{"compound": "PtPd5Ge3", "space_group": "#38", "method": "AM05", "remark": "doubtful: it includes the strain energy of another functional's geometry", "formation energy [eV/atom]": -0.53}
{"compound": "FeInB2O6", "space_group": "#148", "system": "uniaxial strain ∥ [11-20]: +2%", "method": "PBEsol", "remark": "not the ground state", "lowest optical phonon at the zone centre (negative if imaginary) [cm⁻¹]": 168.0}
{"compound": "TiSn2O6", "space_group": "P-31m", "method": "rigid-ion Morse (force field)", "remark": "without LO-TO splitting", "highest zone-center phonon frequency [cm-1]": 796}
{"compound": "ordered Mg0.75Zn0.25O", "space_group": "#12", "system": "P = 1.5 GPa", "method": "PBEsol", "remark": "without LO-TO splitting", "highest zone-center phonon frequency [cm-1]": 556}
{"compound": "corundum-type indium oxide", "system": "-0.75% biaxial strain parallel to (11-20)", "method": "PET-OMAD-S+D3(BJ) (machine-learned potential)", "energy relative to the unstrained cell [meV/atom]": 1.034, "mean in-plane stress, positive in tension [GPa]": -1.786}
{"compound": "Pd3ScMg2", "space_group": "#123", "system": "+3% strain along the [110] axis, no transverse cell relaxation", "method": "PET-OMAD-S (machine-learned potential)", "energy relative to the unstrained cell [meV/atom]": 7.070, "uniaxial stress, positive in tension [GPa]": 4.525}
{"compound": "NbTa2K3O9", "space_group": "#164", "method": "DSH+SOC", "calculated smallest direct gap [eV]": 4.387}
{"compound": "MgSnPAs", "space_group": "I212121", "method": "r2SCAN", "mean electron effective mass [m_e]": 0.13}
{"compound": "ordered Hg0.5Mg0.5Se0.75Te0.25", "space_group": "#115", "system": "+1.6% biaxial strain parallel to (100)", "method": "r2SCAN", "remark": "without LO-TO splitting", "highest zone-center phonon frequency [cm-1]": 291}
{"compound": "NiRu3", "space_group": "#25", "method": "r2SCAN", "lattice constant a [Å]": 2.691, "lattice constant b [Å]": 4.176, "lattice constant c [Å]": 4.571, "density [g/cm³]": 11.70, "mean distance to the nearest neighbour [Å]": 2.577}
{"compound": "Sn2Pb3SeTe4", "space_group": "#107", "method": "r2SCAN", "volume [Å³/atom]": 33.0}
{"compound": "NaScSSe", "space_group": "#160", "system": "lattice fixed to that of ScAgSSe", "method": "PBEsol", "calculated smallest direct gap [eV]": 2.168}
{"compound": "TiBaLi2O4", "space_group": "#121", "system": "uniaxial strain ∥ [001]: -0.75%", "method": "r2SCAN", "remark": "without LO-TO splitting", "highest zone-center phonon frequency [cm-1]": 725}
{"compound": "Ti8Pd", "space_group": "I4/mmm", "method": "optB88-vdW", "remark": "doubtful: it includes the strain energy of another functional's geometry", "formation energy [eV/atom]": -0.10}
{"compound": "SnCd3S4", "space_group": "#121", "method": "r2SCAN", "volume [Å³/atom]": 27.3}
{"compound": "GaCoNi2", "space_group": "#216", "method": "HSE06", "density of states within about 0.2 eV of the Fermi level [states/eV per atom]": 0.424, "spin polarisation near the Fermi level [%]": -40.50, "largest spin moment on one atom [μB]": 1.983}
{"compound": "YFI2", "space_group": "P63/mmc", "system": "-3% biaxial strain in the (11-20) plane", "method": "vdW-DF", "volume [Å³/atom]": 28.8}
{"compound": "FrBr2", "space_group": "C2/m", "method": "r2SCAN", "formation energy [eV/atom]": -1.48}
{"compound": "Mg2GaPN4", "space_group": "Pmn21", "system": "+1.6% biaxial strain in the (001) plane", "method": "r2SCAN", "energy relative to the unstrained cell [meV/atom]": 6.159, "mean in-plane stress, positive in tension [GPa]": 5.458}
{"compound": "Pb3SnC2Ge2", "space_group": "#25", "method": "PBEsol", "volume [Å³/atom]": 23.9}
{"compound": "InNaSTe", "space_group": "#9", "method": "r2SCAN", "remark": "doubtful", "hole mass (harmonic mean over directions) [m_e]": 1.044}
{"compound": "TlLiO", "space_group": "#166", "method": "HSE06+D3", "lattice constant a [Å]": 3.358, "lattice constant c [Å]": 27.81, "density [g/cm³]": 8.341, "mean distance to the nearest neighbour [Å]": 2.140}
{"compound": "SrZrAs2O8", "space_group": "C2/m", "method": "PBEsol", "mean electron effective mass [m_e]": 0.90}
{"compound": "Mg2Y2LuIn", "space_group": "P-3m1", "system": "+1.5% biaxial strain in the (0001) plane", "method": "HSE06", "density of states within about 0.2 eV of the Fermi level [states/eV per atom]": 0.572, "energy relative to the unstrained cell [meV/atom]": 5.080, "mean in-plane stress, positive in tension [GPa]": 1.968}